Computed values

2H-aluminum nitride, Os$_\text{Al}$ center, charge 0, spin 1/2, about Cs symmetry, nucleus: Al with 4 N at 1.88 to 1.91 Å, 3.25 Å from the atom with the most spin; HSE (remark: the isotropic part lacks core polarization); ²⁷Al principal hyperfine constant A$_{ii}$ (smallest in magnitude): 10.3 MHz; intermediate-magnitude principal value of the ²⁷Al hyperfine tensor: 10.7 MHz; ²⁷Al principal hyperfine constant A$_{ii}$ (largest in magnitude): 12.6 MHz
corundum (alumina), Mg$_\text{Al}$-Ga$_\text{Al}$, charge +2, spin 3/2, about C1 symmetry, nucleus: Al with 6 O at 1.83 to 2.00 Å, 2.0 Å from the atom with the most spin; HSE (remark: the isotropic part lacks core polarization); ²⁷Al principal hyperfine constant A$_{ii}$ (smallest in magnitude): -13.2 MHz; intermediate-magnitude principal value of the ²⁷Al hyperfine tensor: -13.2 MHz; ²⁷Al principal hyperfine constant A$_{ii}$ (largest in magnitude): -13.3 MHz